When a Ga atom (neighbours O at 1.79, 1.84, 1.87 and 1.92 Å; nearest metal Ga at 3.16 Å; 2.33 Å from the defect) at interstitial H (charge +1; as a hydroxyl; nearest metals Ga at 2.3 Å, In at 2.7 Å, In at 2.8 Å, Ga at 2.8 Å and In at 3.0 Å) in amorphous InGaZnO4 is calculated with r2SCAN ΔSCF (remark: not checked against measurements; a learned potential made the glass; without the cell's charged background, about 0.2 eV higher per unit of positive charge), the Ga 2p BE shift vs. mean Ga BE of the defect-free film is 0.33 eV.
We ran HSE06 ΔSCF on r2SCAN geometries on a Hf substitutional on Ga in β-gallium sesquioxide (C2/m, #12) (charge +1, on the Ga site with 6 O at 1.94 to 2.07 Å, atom: Ga with 6 O at 1.92 to 2.13 Å, 3.1 Å from the defect) (remark: such values missed their lab check, which had only other elements) and found that its Ga 2p core-level shift relative to the same site in the perfect crystal is 0.48 eV and its Ga 2p core-level binding energy shift relative to the average over Ga sites in the perfect crystal is 0.44 eV.
When a Ga atom (with a share of the trapped electrons; neighbours O at 1.88, 1.92 and 2.00 Å; nearest metal In at 2.82 Å; 1.39 Å from the defect) at an O vacancy (charge 0; the missing O was bonded to 1 In, 1 Ga and 1 Zn; nearest metals Ga at 1.4 Å, In at 1.8 Å, Zn at 2.5 Å, In at 3.5 Å and In at 3.5 Å) in a-In–Ga–Zn–O with cation ratio In:Ga:Zn = 1:1:4 is calculated with r2SCAN ΔSCF (remark: not checked against measurements; a learned potential made the glass), the Ga 2p BE shift vs. mean Ga BE of the defect-free film is -0.36 eV.